{"compound": "single-layer WSe2 with an amorphous HfO2 overlayer", "system": "Hf atom (bonded to 7 O at 2.02 to 2.29 Å; 2.1 Å from the defect's centre; 2.3 Å into the amorphous HfO2 from the interface) at an O dangling bond (backed by one Hf) (charge +1; 0.3 Å into the amorphous HfO2 from the interface) in a stack", "method": "HSE06 ΔSCF on HSE06+D3(BJ) geometries", "remark": "atoms' shifts narrowly missed their lab check; one small model of the interface; includes a wider rearrangement of the stack; atoms move off their sites; the frozen core made Hf's shifts 21% too large in test molecules", "ΔBE(Hf 4f) vs. the interior mean of defect-free amorphous HfO2 [eV]": 0.61}
{"compound": "HfO2/SiO2/Si(110)", "system": "Hf atom (bonded to 5 O at 2.00 to 2.07 Å; 2.7 Å from the defect's centre; 2.1 Å into the amorphous HfO2 from the SiO2/HfO2 interface nearest the channel's lower face) at interstitial H (charge +1; 2.4 Å into the amorphous HfO2 from the SiO2/HfO2 interface nearest the channel's lower face) in a stack", "method": "HSE06 ΔSCF", "remark": "atoms' shifts narrowly missed their lab check; one small model of the interface; without the defect, a final state kept from drawing electrons into an empty level; a final state kept from drawing electrons into an empty level; the frozen core made Hf's shifts 21% too large in test molecules", "ΔBE (Hf 4f, same atom, with defect minus without) [eV]": 0.69}
{"compound": "sapphire (aluminium oxide)", "system": "Ga at the Al position complexed with Hf at the Al position, charge -1, atom: Hf with 6 O at 2.03 to 2.17 Å and 1 Ga at 2.52 Å, part of the defect", "method": "PBEsol ΔSCF on r2SCAN geometries", "remark": "such values missed their lab check, which had only other elements; the frozen core may make Hf's shifts 10 to 20% too large", "Hf 4f core-level shift with respect to Hf_Al in the +1 charge state [eV]": -2.69}
{"compound": "stack of HfO2 (monoclinic, (010) orientation) between TiN(001) electrodes with its oxygen content raised by 7.5 atoms/nm²", "system": "Hf atom (bonded to 6 O at 2.02 to 2.19 Å; 2.0 Å from the defect's centre; 3.4 Å into the monoclinic HfO2(010) from the electrode's outer plane) at an O vacancy (4.1 Å into the monoclinic HfO2(010) from the electrode's outer plane) in a stack", "method": "LAK ΔSCF on r2SCAN geometries", "remark": "atoms' shifts narrowly missed their lab check; one small model of the interface; includes a wider rearrangement of the stack; atoms move off their sites; the defect has rebonded away from its first site; a lower structure may be missing; the frozen core made Hf's shifts 21% too large in test molecules", "ΔBE (Hf 4f, same atom, with defect minus without) [eV]": 0.31}
{"compound": "m-phase HfO2(001) on an amorphous SiO2 layer", "system": "Hf atom (bonded to 5 O at 1.89 to 2.25 Å and 1 H at 2.01 Å; bonded to the added H; 1.2 Å into the monoclinic HfO2 from the interface) at interstitial H (charge -1; 0.4 Å into the monoclinic HfO2 from the interface) in a stack", "method": "HSE06 ΔSCF", "remark": "atoms' shifts narrowly missed their lab check; one small model of the interface; the frozen core made Hf's shifts 21% too large in test molecules", "Hf 4f XPS chemical shift from the mean line inside the monoclinic HfO2 layer of the defect-free stack [eV]": -0.60}
{"compound": "monoclinic hafnium dioxide", "space_group": "P21/c", "system": "Al at the Hf position complexed with La at the Hf position, charge -2, atom: Hf with 7 O at 2.06 to 2.30 Å, 3.3 Å from the defect", "method": "r2SCAN ΔSCF", "remark": "such values missed their lab check, which had only other elements; the frozen core may make Hf's shifts 10 to 20% too large", "Hf 4f XPS chemical shift relative to the defect-free host [eV]": -0.73, "initial-state term of ΔEB(Hf 4f) (defective minus perfect crystal) [eV]": -0.71, "final-state contribution to the Hf 4f core-level shift relative to the perfect crystal [eV]": -0.02}
{"compound": "orthorhombic Hf0.5Zr0.5O2(100) on amorphous SiO2", "system": "Hf atom (bonded to 1 H at 1.96 Å and 6 O at 1.97 to 2.80 Å; bonded to the added H; 1.3 Å into the orthorhombic Hf0.5Zr0.5O2 from the interface) at an O vacancy with added 2 H (charge 0; 0.3 Å into the amorphous SiO2 from the interface) in a stack", "method": "HSE06 ΔSCF", "remark": "atoms' shifts narrowly missed their lab check; one small model of the interface; the alloy is an ordered stand-in; atoms move off their sites; the frozen core made Hf's shifts 21% too large in test molecules", "ΔEB(Hf 4f) relative to the mean defect-free o-Hf0.5Zr0.5O2 line [eV]": -0.29}
{"compound": "amorphous HfO2/amorphous In3GaZn2O8 heterostructure", "system": "Hf atom (bonded to 7 O at 2.05 to 2.32 Å; bonded to the added O; 3.2 Å into the amorphous HfO2 from the interface) at interstitial O (charge 0; 2.8 Å into the amorphous HfO2 from the interface) in a stack", "method": "r2SCAN ΔSCF on HSE06 geometries", "remark": "atoms' shifts narrowly missed their lab check; one small model of the interface; includes a wider rearrangement of the stack; atoms move off their sites; the frozen core made Hf's shifts 21% too large in test molecules", "ΔBE(Hf 4f) vs. the interior mean of defect-free amorphous HfO2 [eV]": 0.39}